First-principles data

According to rev-vdW-DF2, the band of the O-H stretch of hydrogen-bonded OH bonded to Hf and Si (one mode per cell) at the reacting site after the step O-HfCl3* + H2O2 → O-HfCl2(OOH)* + HCl (earlier: HfCl4 binds at O-H and loses Cl as HCl) on α-cristobalite SiO2(101) with 4.9 single silanols per nm² (1.6 nm² cell) (remark: the product may have lower forms) has a mean bond distance of the stretching bonds of 0.994 Å.